We ran r²SCAN on orthorhombic Al1 Ir1 Si1 in Cmce and found that its ρ$_{calc}$ is 9.20 g/cm3, its formation energy with respect to competing phases is -61 meV/atom and its cohesive energy per atom is 5.93 eV atom⁻¹.
When the (010) surface of HfSnO4 in P2/c is calculated with r²SCAN, the surface energy per unit area is 1.5 J/m².
We ran r²SCAN on a neutral indium-site vacancy (V$_\text{In}$) in rhombohedral In2 N1 Sc2 in R$\bar{3}$m (In-rich limit) and found that its formation energy is 1.6 eV.
When a neutral N vacancy in Li17Zn15N16 in Cmm2 is calculated with r²SCAN, the vacancy-induced change in total magnetic moment is 0.00 μ_B.
We ran HSE on ThW6S8 in R-3 and found that its calculated smallest valence-to-conduction band separation at the same k-point is 1.48 eV and its calculated band gap including spin-orbit coupling is 1.32 eV.
When trigonal Al6 C6 Ca2 Sr1 in P$\bar{3}$1m is calculated with evGW0, the calculated E$_{gap}$ is 1.8 eV.
We ran r²SCAN on a (110) slab of tetragonal Mg3 Pb1 Pd2 Rh2 in P4/mmm and found that its surface energy per unit area is 1.0 J/m².
We ran band alignment in G0W0 (on r²SCAN's bands) on a (100) slab of xenotime-type HoAsO$_{4}$ (remark: 4f levels left out) and found that its IP (G0W0) is 9.89 eV and its one-shot GW electron affinity at the most stable facet is 2.66 eV.
When a (1110) slab of tetragonal Al8 Ni6 Pt4 Ti1 Zn1 in P4/mmm is calculated with r²SCAN, the molecular CH$_{4}$ adsorption energy (DFT, r2SCAN) is -0.29 eV.
We ran r²SCAN on a (0001) slab of trigonal C2 Pb1 Sn1 Ti2 V1 in P3m1 and found that its surface energy per unit area is 0.2 J/m².
When a (001) slab of monoclinic B3 W4 in C2/m is calculated with r²SCAN, the work function φ is 4.7 eV.
When a (331) slab of cubic Al2 Ir1 Li1 in Fm$\bar{3}$m is calculated with r²SCAN, the surface energy per unit area is 1.5 J/m².